Computed values

When tetragonal Al8Mn4Tm in I4/mmm is calculated with r²SCAN, the first-neighbor distance r(Mn–Mn) is 2.54 Å, the first-neighbor distance r(Mn–Al) is 2.56 Å and the first-neighbor distance r(Tm–Al) is 3.02 Å.

We ran r2SCAN+rVV10 on Ce4UO8S2 in R-3m and found that its net magnetization is 0.1 μ_B/atom.

We ran r²SCAN on orthorhombic CoTaZr in Fddd and found that its D(E_F) is 0.75 per eV per atom.

We ran r²SCAN on tetragonal Rh6WTa in P4/mmm and found that its mean Ta Bader volume is 12.2 Å^3, its mean W Bader volume is 13.2 Å^3 and its mean Rh Bader volume is 14.8 Å^3.

We ran r²SCAN on CoRh6Ir5 in Immm and found that its mean Co Bader volume is 10.0 Å^3, its mean Rh Bader volume is 13.3 Å^3 and its mean Ir Bader volume is 15.1 Å^3.

We ran r2SCAN+U on usovite-type Cr2CuCaBa2F14 and found that its zz component of the Ba electric-field-gradient tensor in its principal axis system is 5.20 ×10²¹ V/m², its electric field gradient asymmetry η at the barium nucleus is 0.30, its Ba NQCC (absolute value) is 29.7 MHz, its highest-frequency Ba NQR line is 15.1 MHz, its zz component of the Ca electric-field-gradient tensor in its principal axis system is 2.57 ×10²¹ V/m² and its electric field gradient asymmetry η at the calcium nucleus is 0.75.

We ran r2SCAN+rVV10 shifted to the HSE06 gap on ZnInBrCl2 in P21/m and found that its refractive index along the a axis at 589 nm is 2.09, its refractive index for 589 nm light polarised parallel to the b-axis is 2.16 and its refractive index at 589 nm normal to the ab plane is 2.21.

We ran r²SCAN on hexagonal Mg15Ca in P-6m2 and found that its D(E_F) is 0.45 per eV per atom.